Computed values

Formula, Space group, Case, Functional, Remark, Highest-frequency Γ mode without LO–TO splitting [1/cm]
Ba2AsCl, R-3m, -, PET-OMAD-S (machine-learned potential), without LO-TO splitting, 145
CoAgSn4, "P4/mmm, no. 123", -, HSE06 hybrid DFT, without LO-TO splitting, 179
Hf4Nb4InGa, "Cmmm, no. 65", -, PET-OMat-S (machine-learned potential), without LO-TO splitting, 218
ZnNbF6, "P312, no. 149", "(0001) biaxial strain, ε = +2.4%", GGA-PBEsol, without LO-TO splitting, 593